Calculated properties

compound, symmetry, case, theory, remark, result
brannerite-type V2CdO6, C2/m, indium-for-cadmium substitution (In_{Cd}), r2SCAN with HSE06 band edges, further charges may be stable, ZPL for capture of a valence-band hole (initial charge state 0) 2.92 eV; Franck–Condon shift for hole capture at charge 0 0.28 eV; luminescence peak if a centre of charge 0 captures a hole radiatively 2.64 eV; 300 K emission peak width (FWHM) for capture of a VBM hole by the 0 charge state 0.28 eV
wolframite NbInO4, -, "chlorine-for-oxygen substitution (ClO), site 4g at 0.24 0.12 0.6", HSE06 hybrid DFT, -, "ZPL for capture of a valence-band hole (initial charge state 0) 4.02 eV; Franck–Condon shift for hole capture at charge 0 0.96 eV; ⟨ħω⟩ (h⁺ capture, initial q = 0) 74 meV; Huang–Rhys factor (lower bound) for hole capture in the 0 charge state 12.8; classical barrier for nonradiative hole capture in charge state 0 2.46 eV; luminescence peak if a centre of charge 0 captures a hole radiatively 3.07 eV"
ordered Mg0.75Zn0.25Se, P-43m, magnesium vacancy (VMg), r2SCAN+rVV10 with HSE06 band edges, further charges may be stable, ZPL energy for electron capture by the -1 charge state 1.34 eV; Franck–Condon shift for electron capture at charge -1 0.56 eV; mean phonon energy ħω for electron capture at q = -1 25 meV; lower-bound Huang-Rhys factor for capture of an electron by the defect with charge -1 21.9; classical electron capture barrier for charge state -1 0.27 eV; photoluminescence peak energy for radiative recombination of a conduction-band electron with the defect in charge state -1 0.78 eV
elpasolite ErNaCs2Cl6, -, sodium vacancy (VNa), r2SCAN+rVV10 with HSE06 band edges, further charges may be stable, ZPL energy for electron capture by the 0 charge state 5.02 eV; Franck–Condon shift for electron capture at charge 0 1.82 eV; mean phonon energy ħω for electron capture at q = 0 24 meV; lower-bound Huang-Rhys factor for capture of an electron by the defect with charge 0 74.9; classical electron capture barrier for charge state 0 1.40 eV; photoluminescence peak energy for radiative recombination of a conduction-band electron with the defect in charge state 0 3.20 eV